Simulation summary

Crystal, Symmetry, Case, Theory, Remark, Result
Y₂NiGe₃, "P6/mmm, #191", "neutral germanium monovacancy, supercell of 24 atoms", HISS, -, "near-Fermi-level density of states (DOS, window half-width ≈ 0.4 eV) 0.318 states/eV per atom"
CaCuBi, "P6₃mc, #186", "antimony replacing bismuth, on 1 of 8 sublattice sites", DFT-r2SCAN, doubtful: it relaxed to a cell whose proportions differ from the given one's by over 8%, energy of substitution -0.63 eV
ScSbTe₃, "Pnma, #62", -, DFT-r2SCAN, -, V/N 33.7 A^3/atom
BaCaSb, "P4/nmm, #129", "neutral antimony monovacancy, 24-atom cell, chemical potentials of the pure elements", optB88-vdW, doubtful: it includes the strain energy of another functional's geometry, defect formation enthalpy ΔHf 4.10 eV
Rh₆BSn₄, "P6₃/mmc, #194", "neutral tin monovacancy (site 1 of 3), supercell of 44 atoms", HSEsol, -, "near-Fermi-level density of states (DOS, window half-width ≈ 0.4 eV) 0.279 states/eV per atom"
HfZrAg, P4/mmm, "(110) surface, 9.0 Å film", r2SCAN+SOC, doubtful: it includes the strain energy of another functional's geometry, surface energy σ 1.94 J m⁻²
LaPt₂Zn₂, "I4/mmm, #139", "gallium replacing zinc, 25% Ga doping", DFT (LDA), -, "near-Fermi-level density of states (DOS, window half-width ≈ 0.4 eV) 0.503 states/eV per atom"
CaPuO₄(112̄0), "R3̄m, #166", 5.8 Å thick, DFT-PBEsol, -, average nearest-neighbor distance ⟨dNN⟩ 2.057 Å; film thickness t from the outermost nuclear positions 4.122 Å; shortest interatomic distance 1.907 Å
Pd₉Cu₂Bi, "P4/mmm, #123", -, DFT-r2SCAN, -, "near-Fermi-level density of states (DOS, window half-width ≈ 0.4 eV) 0.782 states/eV per atom"
AuF₂, "Cmce, #64", "copper replacing gold, on 1 of 8 sublattice sites", r2SCAN+D3(BJ), -, largest local spin magnetic moment μ_spin 0.672 μ_B
HfTaW₂Si₂, "Fmm2, #42", -, AM05, doubtful: it includes the strain energy of another functional's geometry, formation enthalpy -0.45 eV atom⁻¹
LaIr₂GeSi(100), "I4mm, #107", 8.3 Å thick, DFT-PBEsol, -, surface energy σ 1.75 J m⁻²
RbTlO(010), "C2/m, #12", 11.0 Å thick, HISS+SOC, -, electron affinity (EA) 1.52 eV
Ba₂AgCu₃As₄, "P4̄m2, #115", "neutral arsenic monovacancy (site 1 of 3), supercell of 30 atoms", DFT-PBEsol, -, "near-Fermi-level density of states (DOS, window half-width ≈ 0.4 eV) 0.353 states/eV per atom"
YAlSi₂(101̄1), "P3̄m1, #164", 16.9 Å thick, DFT-HSE06, -, work function Φ 4.31 eV
LaMn₂BSi₂, "P4/mmm, #123", -, PBEsol+DMFT, -, largest long-lived d-shell local moment in the paramagnetic state 0.725 μ_B; largest instantaneous d-shell moment m_inst 1.988 μ_B
FeRh₂Pt(100), "I4̄m2, #119", 3.8 Å thick, DFT-PBEsol, -, total magnetic moment per atom 0.99 μB per atom
TiNbMnRu, -, "thin film exposing the (110) face, roughly 9 angstroms thick", DFT-r2SCAN, -, work function Φ 4.56 eV
Co₃Ni, "P6₃/mmc, #194", "neutral nickel monovacancy, 24-site supercell, μ_Co at the Co-rich limit", DFT-HSE06, doubtful: it includes the strain energy of another functional's geometry, defect formation enthalpy ΔHf 0.37 eV
NaCdPS4, I-4, -, DFT-PBEsol, -, formation enthalpy -0.59 eV atom⁻¹
Mg4Zn4S5Se3, P3m1, "As substituting for Se (site 3 of 3), 1 in 9", DFT-PBEsol, "doubtful: the moment doesn't fit the electron count, so bands are partly filled on this k-mesh", cell spin magnetic moment 0.556 μ_B; largest local spin magnetic moment μ_spin 0.210 μ_B
Ag₃Cu₄(100), "I4/mmm, #139", 4.2 Å thick, DFT (LDA), -, work function Φ 4.40 eV
Ta2Nb, I4/mmm, -, r2SCAN+SOC, doubtful: it includes the strain energy of another functional's geometry, formation enthalpy 0.00 eV atom⁻¹
In2STe2, Fdd2, "neutral In vacancy, 30-atom cell", DFT-PBEsol, -, cell spin magnetic moment 1 μ_B; largest local spin magnetic moment μ_spin 0.286 μ_B
Zr₄FeGa, "P4/mcc, #124", "neutral interstitial carbon, 24-atom cell, chemical potentials of the pure elements", DFT-r2SCAN, -, defect formation enthalpy ΔHf -0.28 eV
Sn₂AsTe, "R3m, #160", "germanium replacing arsenic, on 1 of 7 sublattice sites", DFT-r2SCAN, -, energy of substitution 0.65 eV
MgZnHfO₄, "Imma, #74", "neutral magnesium-on-hafnium antisite defect, supercell of 28 atoms", optB88-vdW, "doubtful: the moment doesn't fit the electron count, so bands are partly filled on this k-mesh", cell spin magnetic moment 1.704 μ_B; largest local spin magnetic moment μ_spin 0.259 μ_B
V₃O₇, "Pmmn, #59", "neutral oxygen monovacancy (site 2 of 3), supercell of 40 atoms", rVV10, -, mean outward relaxation of the nearest neighbours around the defect 0.866 Å; maximum displacement of a host atom from its unrelaxed position 0.867 Å
Mg₅La₆Ag, "Cmmm, #65", -, DFT-r2SCAN, -, formation enthalpy -0.14 eV atom⁻¹
Y₃NbRu₄, "P4/mmm, #123", "iridium replacing ruthenium (8-fold site), on 1 of 16 sublattice sites", DFT-r2SCAN, -, energy of substitution -1.24 eV
Ti3TaAl8, Amm2, "neutral Ti vacancy (site 1 of 3), 36-atom cell", DFT-r2SCAN, -, mean outward relaxation of the nearest neighbours around the defect -0.029 Å; maximum displacement of a host atom from its unrelaxed position 0.107 Å
Sc₇AlN₈, "Pmmm, #47", "neutral nitrogen monovacancy (site 4 of 4), 32-atom cell, chemical potentials of the pure elements", AM05, doubtful: it includes the strain energy of another functional's geometry, defect formation enthalpy ΔHf 3.60 eV